Calculated properties

According to TASK, V_O with added N near the a-Al2O3/a-InGa3Zn2O8 interface (0.4 Å into the amorphous Al2O3 from interface 2) (remark: one site in one model; includes a wider rearrangement of the stack; the same calculation in HSE06 missed its lab check) has a +3/+2 trap level above the valence band edge of amorphous InGa3Zn2O8 of 1.10 eV, a +2/+1 trap level above the valence band edge of amorphous InGa3Zn2O8 of 1.31 eV and a +1/-1 trap level above the valence band edge of amorphous InGa3Zn2O8 of 1.64 eV.

According to HSE06 hybrid DFT, an O vacancy with added N near the interface of amorphous HfO2 on amorphous InGa3Zn2O8 (0.2 Å into the amorphous HfO2 from interface 1) (remark: one site in one model; a metastable level; the glass itself may hold the carrier; includes a wider rearrangement of the stack; this method missed its lab check) has a 0/-1 trap level above the valence band edge of amorphous InGa3Zn2O8 of 2.17 eV.